Crystal	Space group	Theory	Result
Fe$_{7}$Ni$_{2}$(01-13) slab	P-3m1, #164	r2SCAN	r²SCAN adsorption energy of O -1.138 eV
pyrite-type PdSe$_{2}$(100) slab	-	r2SCAN	r²SCAN adsorption energy of O 2.062 eV; r²SCAN adsorption energy of OOH 4.40 eV; atomic oxygen adsorption energy minus OOH adsorption energy from the r²SCAN meta-GGA -2.34 eV